Simulation summary

crystal	symmetry	system	functional	remark	result
cubic AlP	F-43m	interstitial Zn at the core of the 30° Shockley partial dislocation with Al core atoms, Burgers vector 1/6⟨112⟩, line along ⟨110⟩, glide plane (111), core structure: glide set, with its core atoms paired along the line, one defect per 15.5 Å of line	DFT-r2SCAN	this method missed its lab check in Si; includes the potential of a charged line, which depends on the cell	binding energy to the dislocation (positive if they attract, charge +2) 1.16 eV; binding energy to the dislocation (positive if they attract, charge +1) 1.32 eV
GaN	P63mc	Se on N's site at the threading mixed (a+c) dislocation, Burgers vector 1/3⟨11-23⟩, line along [0001], glide plane (1-100), lowest core structure found, one defect per 10.4 Å of line	HSE06 on r2SCAN geometries	the same calculation in r2SCAN missed its lab check in Si; may not be converged with the cell's size	binding energy to the dislocation (positive if they attract, charge +1) 2.65 eV
cubic Au	Fm-3m	H_i at the pure edge dislocation, b = (1/2)⟨110⟩,, b = 1/2⟨110⟩, line direction ⟨112⟩, slip plane (111), defect spacing of 10.0 Å along the line	DFT-PBEsol	the same calculation in r2SCAN missed its lab check in other metals	binding energy to the dislocation (positive if they attract) 0.20 eV
cubic GaAs	F-43m	nitrogen on the arsenic sublattice at the As core of an undissociated 60° perfect dislocation, Burgers vector 1/2⟨110⟩, line along ⟨110⟩, glide plane (111), core structure: glide set, with a 5/7 ring and a single period, one defect per 16.0 Å of line	DFT-r2SCAN	this method missed its lab check in Si	binding energy to the dislocation (positive if they attract, charge 0) 1.12 eV
cubic CdTe	F-43m	V_Cd at the Te core of the 30° Shockley partial dislocation, 1/6⟨112⟩ Burgers vector, ⟨110⟩ line direction, (111) glide plane, lowest-energy core among those tried, defects 18.5 Å apart along the line	DFT-r2SCAN	this method missed its lab check in Si	binding energy to the dislocation (positive if they attract, Fermi level 57% of the way up the gap, charge 0 at the core and -2 in the bulk) 0.61 eV; binding energy to the dislocation (positive if they attract, charge 0) 1.50 eV; binding energy to the dislocation (positive if they attract, charge -2) -0.36 eV
hexagonal SiC	P6_3mc	tungsten replacing silicon at the carbon-core 30° Shockley partial basal dislocation, 4H polytype, Burgers vector 1/3⟨1-100⟩, line along ⟨11-20⟩, glide plane (0001), core structure: glide set, with its core atoms paired along the line, one defect per 12.3 Å of line	dielectric-dependent r2SCAN hybrid on r2SCAN geometries	the same calculation in r2SCAN missed its lab check in Si	binding energy to the dislocation (positive if they attract, Fermi level at mid-gap, charge 0 at the core and +1 in the bulk) 1.61 eV
cubic InP	F-43m	In vacancy at the In-type core of a perfect 60-degree dislocation, Burgers vector 1/2⟨110⟩, line along ⟨110⟩, glide plane (111), core structure: glide set, with a 5/7 ring and a single period, one defect per 16.7 Å of line	HSE06 on r2SCAN geometries	the same calculation in r2SCAN missed its lab check in Si; includes the potential of a charged line, which depends on the cell; a neighbour fills the vacancy at the core or in the bulk	binding energy to the dislocation (positive if they attract, Fermi level at mid-gap, charge -1 at the core and +1 in the bulk) 1.99 eV; binding energy to the dislocation (positive if they attract, charge +1) 1.87 eV
cubic GaP	F-43m	Ga-site In at the 30° P-core Shockley partial, Burgers vector 1/6⟨112⟩, line along ⟨110⟩, glide plane (111), core structure: glide set, with its core atoms paired along the line, one defect per 15.4 Å of line	DFT-r2SCAN	this method missed its lab check in Si	binding energy to the dislocation (positive if they attract, Fermi level 0.29 eV above the valence band) 0.26 eV; binding energy to the dislocation (positive if they attract, Fermi level 1 eV above the valence band) 0.28 eV